Calculated properties

half-Heusler HfNiSi, (001) biaxial strain, ε∥ = -2.25%, ε⊥ = 0
functional: PET-OMat-S (machine-learned potential)
frequency of the lowest Γ-point optical mode (negative values denote imaginary frequencies): 255.2 cm^-1

Nb₁₂Pt₂AgAl [P2/m]
functional: LAK
mean atomic volume: 18.4 A^3/atom

K₃P [P6₃/mmc]
functional: TPSS
electron effective mass: 0.12 m0

hexagonal La2O2S [P-3m1], +2.4% biaxial strain in the (10-10) plane, other dimensions held
functional: PBEsol
static εr: 18.6

CaZn₂P₂ [P-3m1], (11-20) plane strained biaxially by +1.5%
functional: GLLB-SC
electron effective mass: 0.32 m0

SiO2 [P6222]
functional: r2SCAN
calculated Eg: 6.14 eV
observed: SiO2 (phase not stated): band gap 8.8 eV

Ti₃VO₈ [C222], -1% uniaxial strain parallel to [100]
functional: PBE
total magnetic moment per atom: 0.08 Bohr magnetons per atom

CaAl₂ZrO₆ [R32]
functional: HSE06@PBE
calculated Eg: 5.69 eV